Computed values

cubic CW | r²SCAN | calculated band gap: 0.00 eV [lab value: band gap 0 eV (cubic, a metal, no gap)]
N2SeTi2 (P63/mmc), on the lattice of Hf2N2Se | HSE06 | calculated band gap: 0.00 eV
Sc2OS2 (P4/nmm) | HSE06+D3(BJ) (remark: doubtful) | calculated band gap: 0.41 eV
In3Al3As4Bi2 (Cm) | LDA | calculated band gap: 0.00 eV